First-principles data

triclinic Li₂BaPtCl₈ (P1̄) by r2SCAN+rVV10 shifted to the HSE06 gap -> calculated absorption onset relative to the band gap 0.21 eV, E_onset (direct absorption, α = 10/μm) 3.50 eV, 589 nm absorption coefficient due to k-conserving transitions 0.00 per μm, ideal solar cell efficiency for a 0.5 μm thick absorber with direct absorption only 6.1 %
tetragonal Tl₅Br₄F (I4/mmm) by r2SCAN+rVV10 shifted to the HSE06 gap -> calculated absorption onset relative to the band gap 0.00 eV, E_onset (direct absorption, α = 10/μm) 3.56 eV, 589 nm absorption coefficient due to k-conserving transitions 0.00 per μm, ideal solar cell efficiency for a 0.5 μm thick absorber with direct absorption only 12.4 %
Ca3PdAs2 (Pnma) by r2SCAN shifted to the HSE06 gap -> calculated absorption onset relative to the band gap 0.02 eV, E_onset (direct absorption, α = 10/μm) 1.68 eV, 589 nm absorption coefficient due to k-conserving transitions 27 per μm, ideal solar cell efficiency for a 0.5 μm thick absorber with direct absorption only 21.9 %
orthorhombic LiPbScO₄ (Imma) by r2SCAN shifted to the HSE06 gap -> calculated absorption onset relative to the band gap 0.32 eV, E_onset (direct absorption, α = 10/μm) 3.96 eV, 589 nm absorption coefficient due to k-conserving transitions 0.00 per μm, ideal solar cell efficiency for a 0.5 μm thick absorber with direct absorption only 5.7 %
rhombohedral K₃La₃CeSe₈ (R3̄m) by r2SCAN+rVV10 shifted to the HSE06 gap -> calculated absorption onset relative to the band gap 0.24 eV, E_onset (direct absorption, α = 10/μm) 2.68 eV, 589 nm absorption coefficient due to k-conserving transitions 0.00 per μm, ideal solar cell efficiency for a 0.5 μm thick absorber with direct absorption only 13.5 %
KNaNpSe3 (P21/m) by r2SCAN+rVV10 shifted to the HSE06 gap -> calculated absorption onset relative to the band gap 0.17 eV, E_onset (direct absorption, α = 10/μm) 2.61 eV, 589 nm absorption coefficient due to k-conserving transitions 2.4 per μm, ideal solar cell efficiency for a 0.5 μm thick absorber with direct absorption only 22.4 %
monoclinic LiTl₂USe₄ (P2/m) by r2SCAN+rVV10 shifted to the HSE06 gap -> calculated absorption onset relative to the band gap 0.40 eV, E_onset (direct absorption, α = 10/μm) 2.48 eV, 589 nm absorption coefficient due to k-conserving transitions 4.4 per μm, ideal solar cell efficiency for a 0.5 μm thick absorber with direct absorption only 21.4 %
hexagonal Cs₃Nb₂Cl₉ (P6₃/mmc) by r2SCAN+rVV10 shifted to the HSE06 gap -> calculated absorption onset relative to the band gap 0.04 eV, E_onset (direct absorption, α = 10/μm) 1.42 eV, 589 nm absorption coefficient due to k-conserving transitions 0.24 per μm, ideal solar cell efficiency for a 0.5 μm thick absorber with direct absorption only 21.4 %